1. low-density non-crystalline InGaZnO$_{4}$ (mass density 4.75 g/cm³), metal atom (of those within 4 Å) whose 1s level changes most at interstitial H (charge +1): r2SCAN (remark: such values missed their lab check; a learned potential made the glass; some sites aren't minima in HSE06; some sites include a lasting rearrangement of the glass) mean absolute ⁶⁷Zn NQCC (C_Q) across 11 sites where that atom is Zn 35.3 MHz, smallest magnitude of C_Q = e²qQ/h for ⁶⁷Zn among 11 sites where the species is Zn 9.4 MHz, ⁶⁷Zn NMR quadrupolar coupling magnitude abs(C_Q), highest of 11 Zn sites 55.7 MHz, ⁶⁷Zn NQCC (C_Q) magnitude scatter (1σ, N = 11 Zn sites) 17.2 MHz, size of the quadrupole coupling C_Q of ⁶⁷Zn (mean over the 4 sites where it's bonded to 3 O) 50.9 MHz, size of the quadrupole coupling C_Q of ⁶⁷Zn (mean over the 7 sites where it's bonded to 4 O) 26.3 MHz